Simulation summary

tetragonal MnCu₃Al₄(110) slab in #123, 8.2 Å slab; HISS; magnetic moment: 0.45 μB per atom
BaGdO3 in R-3c, (10-10) surface, 7.1 Å film; DFT-HSE06; magnetic moment: 1.20 μB per atom
half-Heusler ErNiSb in #216; DFT-PBEsol; magnetic moment: 0.95 μB per atom
orthorhombic W₂MoVO₈(010) slab in #65, 6.8 Å slab; DFT-PBEsol; magnetic moment: 0.06 μB per atom
orthorhombic Mn₂Fe₄CoNi₅ in #25; DFT-PBEsol; magnetic moment: 1.23 μB per atom
RhPd₄Ni₄, (100)-cut slab, thickness t ≈ 8 Å (ordered-cell indices), Au substitution at the outermost Ni sites; DFT-PBEsol; magnetic moment: 0.43 μB per atom
BaEuH2Cl2 in Imma; LDA+U; magnetic moment: 1.17 μB per atom
rhombohedral V₂CoNiSi₂(112̄0) slab in #166, 7.6 Å slab; DFT-r2SCAN; magnetic moment: 0.47 μB per atom
tetragonal Np₂Ni₂In in #127; HSEsol (remark: not the ground state); magnetic moment: 1.58 μB per atom
cubic Ti₆Al₂C(111) slab in #225, 9.4 Å slab; DFT-PBEsol; magnetic moment: 0.18 μB per atom
monoclinic MnNb₂S₆ in #12; rVV10 (remark: not the ground state); magnetic moment: 0.32 μB per atom
hexagonal Co₄PtNi in #191; DFT-HSE06 (remark: doubtful: the cells may be in different spin or electronic states, so their differences needn't come from the stated change); magnetic moment: 1.52 μB per atom
CdCoOS, (100)-cut slab, film thickness ~11 Å, plane indexed on the ordered lattice; DFT-r2SCAN; magnetic moment: 0.59 μB per atom
zircon dysprosium orthovanadate; DFT-HSE06; magnetic moment: 0.83 μB per atom
cubic cesium hexachloroosmate(IV) (Cs₂OsCl₆) in #225, (111)-oriented surface, 11.7 Å slab; DFT-PBEsol; magnetic moment: 0.22 μB per atom
orthorhombic Mn₃Fe₂Co₃ in #25; rev-vdW-DF2 (remark: doubtful); magnetic moment: 0.16 μB per atom
tetragonal FeWO₄Cl in #129, two-dimensional crystal, 1L nanosheet; r²SCAN+rVV10+SOC (remark: not the ground state); magnetic moment: 0.71 μB per atom
tetragonal Fe₄IrAl₅(110) slab in #123, 8.2 Å slab; DFT-r2SCAN; magnetic moment: 0.99 μB per atom
tetragonal CoPdNi₂(110) slab in #123, 3.6 Å slab; DFT-r2SCAN; magnetic moment: 1.00 μB per atom
K2NaCrF6 in Fm-3m, (110) surface, 11.7 Å film; r²SCAN+rVV10; magnetic moment: 0.30 μB per atom
VTl2F4 in I4/mmm; BEEF-vdW; magnetic moment: 0.41 μB per atom
tetragonal Mn₂FeB₂ in #127; TM; magnetic moment: 1.00 μB per atom
LiOsF6 in R-3; DFT-HSE06; magnetic moment: 0.38 μB per atom
Mn3In2Al in P2/m; DFT-PBEsol; magnetic moment: 1.30 μB per atom
triclinic CuV₂F₁₂ in #2, two-dimensional crystal, 1L nanosheet; r²SCAN+D3(BJ); magnetic moment: 0.07 μB per atom
cubic WMo₂Cr(110) slab in #216, 8.7 Å slab; DFT-r2SCAN (remark: doubtful); magnetic moment: 0.26 μB per atom
rhombohedral PdNiCu₂(101̄0) slab in #166, 4.5 Å slab; DFT-r2SCAN; magnetic moment: 0.20 μB per atom
Ta6MnFeIr8 in Immm; DFT-PBEsol; magnetic moment: 0.11 μB per atom
PdNi, (112̄0)-cut slab, thickness ≈ 8 Å, Ru substituted for the outermost Pd; GAM; magnetic moment: 0.87 μB per atom
monoclinic Cr₂ZrS₄(001) slab in #12, 16.2 Å slab; BEEF-vdW; magnetic moment: 0.87 μB per atom
triclinic VMnS₄ in #2; DFT-r2SCAN; magnetic moment: 0.67 μB per atom
tetragonal GdCuGa₃ in #107; DFT-r2SCAN; magnetic moment: 1.42 μB per atom